DFT results

[r²SCAN+rVV10//rev-vdW-DF2] AlH(Me-amd) on Al/Ni-terminated NiAl(110), Me-amd: N,N'-dimethylacetamidinate (remark: the same calculation in rev-vdW-DF2 missed its lab check): formation energy (against Al(s), CH4(g), NH3(g) and H2(g)) = 2.38 eV
[r²SCAN] interstitial Cl in amorphous InGaZnO4, at a site where it rests at charge -1 as a chloride ion, with Cl bonded to In at 2.65 Å, Zn at 2.75 Å, Zn at 2.75 Å, In at 2.95 Å, Fermi level at the conduction band minimum, against ½Cl2 (remark: a learned potential made the glass; not checked against measurements; one site in one model): formation energy (charge -1) = -1.06 eV
[RPBE//rev-vdW-DF2] OSiO/δ-Ni2Si(100) (Ni-terminated, axes b < a < c) (remark: the same calculation in rev-vdW-DF2 missed its lab check): formation energy (against H2O(g), SiH4(g) and H2(g)) = -0.87 eV
[r²SCAN+rVV10//rev-vdW-DF2] CH3C(O)NC* on Ni(111) (remark: the same calculation in rev-vdW-DF2 missed its lab check): formation energy (against CH4(g), NH3(g), H2O(g) and H2(g)) = 3.93 eV
[HSE06] V_O near the a-ZrO2/a-Al2O3 interface, 5.6 Å into the amorphous ZrO2 from interface 2, site bonded to 3 Zr, EF at the VBM of amorphous ZrO2, vs. O2 molecules (remark: one site in one model; a nearby site is lower; a lower state of another sort isn't counted; the defect moves or rebonds away from this site; includes a wider rearrangement of the stack; not converged with the cell's size; a lower structure may be missing; not checked against measurements): formation energy (charge +2) = -0.80 eV
[RPBE//rev-vdW-DF2] Ru(CH3NC(CH2)NCH3)(Me-amd) adsorbed on Ru(10-11), Me-amd: N,N'-dimethylacetamidinate (remark: the same calculation in rev-vdW-DF2 missed its lab check): formation energy (against Ru(s), CH4(g), NH3(g) and H2(g)) = 10.53 eV
[HSE06] amorphous Ga2O3 after uptake of one water molecule (molecular, or dissociative to give two OH), at a site beside a void where it rests at charge 0 as a whole molecule, with O bonded to Ga at 2.20 Å, Fermi level at the conduction band minimum, against water vapour (remark: a learned potential made the glass; not checked against measurements, and a related check on crystals missed; without dispersion; one site in one model): formation energy (charge 0) = -0.03 eV
[rev-vdW-DF2] adsorbed Ta(CH3O)3 on Al-terminated Al3Ta(110) (remark: this method missed its lab check): formation energy (against Ta(s), CH4(g), H2O(g) and H2(g)) = -0.31 eV